Computed values

Task: estimate the r2SCAN meta-GGA result for SrAl$_{2}$As$_{2}$ (space group P6$_{3}$/mmc).
Answer: formation energy -0.82 eV per atom

Task: estimate the DFT (PBEsol) result for ordered Mg$_{0.5}$Hg$_{0.5}$S (space group Pmc2$_{1}$).
Answer: formation energy -0.81 eV per atom

Q: What does PET-OMat-S+D3(BJ) (machine-learned potential) give for SrCa$_{5}$Se$_{6}$ (space group C2/m)?
A: The formation energy is -2.09 eV per atom.

Task: estimate the DFT (PBEsol) result for Sr$_{2}$TlInBr$_{2}$Cl$_{4}$ (space group P1).
Answer: formation energy -1.79 eV per atom

Task: estimate the optB88-vdW result for Ge$_{3}$Bi$_{2}$SeTe$_{5}$ (space group R3m) (remark: doubtful: it includes the strain energy of another functional's geometry).
Answer: formation energy -0.13 eV per atom

Task: estimate the SevenNet-l3i5 (machine-learned potential) result for AgNO$_{3}$ (lunar caustic) (space group R3c).
Answer: formation energy -0.27 eV per atom
Experimentally, AgNO3 (Pbca) has a formation enthalpy of -124.4 kJ/mol (298 K).

Task: estimate the HSE06 hybrid DFT result for C$_{3}$Ge$_{2}$Si (space group P3m1) (remark: doubtful: it includes the strain energy of another functional's geometry).
Answer: formation energy 0.15 eV per atom

Q: What does DFT (PBEsol) give for MgY$_{3}$N (space group Pmmm)?
A: The formation energy is -0.74 eV per atom.

Task: estimate the BLYP result for AgHfPO$_{5}$ (space group C2/c).
Answer: formation energy -2.38 eV per atom

Q: What does AM05 give for ScTi2N3 (space group P-3m1)?
A: The formation energy is -1.90 eV per atom.

Q: What does DFT (PBEsol) give for CuInGa4O8 (space group F-43m)?
A: The formation energy is -1.67 eV per atom.

Task: estimate the r2SCAN meta-GGA result for HfZrC2 (space group Pmmn).
Answer: formation energy -1.10 eV per atom

Task: estimate the HSE06 hybrid DFT result for VPt$_{2}$Al (space group Fm$\bar{3}$m) (remark: doubtful: it includes the strain energy of another functional's geometry).
Answer: formation energy -0.94 eV per atom

Q: What does DFT (PBEsol) give for SrRh$_{2}$Sb$_{2}$ (space group P3$_{2}$21)?
A: The formation energy is -0.58 eV per atom.

Task: estimate the SCAN+rVV10 result for Ti$_{2}$Sn$_{3}$C$_{5}$ (space group R3m) (remark: doubtful: it includes the strain energy of another functional's geometry).
Answer: formation energy 0.33 eV per atom

Task: estimate the DFT (PBEsol) result for La3GaO (space group Pm-3m).
Answer: formation energy -1.44 eV per atom

Q: What does MACE-MPA-0 (machine-learned potential) give for Y$_{3}$Ag$_{4}$InO$_{8}$ (space group R$\bar{3}$m)?
A: The formation energy is -2.07 eV per atom.

Task: estimate the DFT (PBEsol) result for AlIn$_{2}$As$_{3}$ (space group P6$_{3}$22).
Answer: formation energy -0.04 eV per atom

Task: estimate the BEEF-vdW result for Ru$_{2}$AgCu$_{3}$ (space group Amm2).
Answer: formation energy 0.44 eV per atom

Task: estimate the SevenNet-0 (machine-learned potential) result for TiZr5C3 (space group R3).
Answer: formation energy -0.64 eV per atom

Task: estimate the DFT (PBEsol) result for Ti5Ir (space group Cmmm).
Answer: formation energy -0.36 eV per atom

Task: estimate the r2SCAN meta-GGA result for TiGa (space group Pnma).
Answer: formation energy -0.48 eV per atom

Task: estimate the PET-OMat-S (machine-learned potential) result for BaBeSbH (space group P3m1).
Answer: formation energy -0.60 eV per atom

Task: estimate the DFT (PBEsol) result for Pd3WS3Se2 (space group Cm).
Answer: formation energy -0.14 eV per atom